Computed values

[r²SCAN+rVV10] hydroxylated α-cristobalite SiO2(101) (single silanols, 4.9 OH/nm²), gain peak (mostly the O-H stretch of weakly hydrogen-bonded OH bonded to Hf and Si) in the infrared difference spectrum (after less before, reacting groups only, field normal to the surface, 20 cm-1 line width) of the step O-HfBr3* + NH3 → O-HfBr2(NH2)* + HBr (earlier: HfBr4 binds at O-H and loses Br as HBr), cell area 1.6 nm² (remark: not checked against measurements; the product may have lower forms): IR intensity gain per cell, expressed as a single line of equal peak height = 14 km/mol